First-principles data

Task: estimate the DFT-LDA result for ordered MoAs₀.₂₅P₁.₇₅ (P1).
Answer: density of states within about 0.4 eV of the Fermi energy 0.189 states/eV per atom

Q: What does BEEF-vdW give for the Ca-Ag-Al compound CaAg₂Al₂ (P4/nmm)?
A: The density of states within about 0.4 eV of the Fermi energy is 0.500 states/eV per atom.

Q: What does HSE06 hybrid DFT give for a Nb-for-Hf substitution in Ca-Hf-Ir compound CaHfIr (P4/nmm) (1 of 8 replaced)?
A: The density of states within about 0.4 eV of the Fermi energy is 0.732 states/eV per atom.

Q: What does vdW-DF-C09 give for As₉Se₄S₂ (P1̄) (remark: doubtful: the cells may differ in a second way, such as a distortion that only some of them made, so their differences needn't come from the stated change)?
A: The density of states within about 0.4 eV of the Fermi energy is 0.404 states/eV per atom.

Task: estimate the BLYP result for a C-for-N substitution in scandium aluminum nitride Sc₂AlN (P6₃/mmc) (25% C substitution).
Answer: density of states within about 0.4 eV of the Fermi energy 0.576 states/eV per atom

Q: What does r2SCAN+D3(BJ) give for a Cl-for-Te substitution (site 1 of 4) in ZrSeTe (Cm) (1 of 12 replaced)?
A: The density of states within about 0.4 eV of the Fermi energy is 0.279 states/eV per atom.

Q: What does SOGGA give for Nb substituting for Ti (site 5 of 5) in Ti5Ga11 (P4mm) (20% Nb)?
A: The density of states within about 0.4 eV of the Fermi energy is 0.419 states/eV per atom.

Q: What does r2SCAN meta-GGA give for Cd substituting for Cu (site 2 of 4) in Ni2Cu4Al (R3m) (25% Cd)?
A: The density of states within about 0.4 eV of the Fermi energy is 0.603 states/eV per atom, the spin polarization near EF is -37.06 %, the total magnetization of the cell is 0.717 μ_B and the maximum local spin moment is 0.625 μ_B.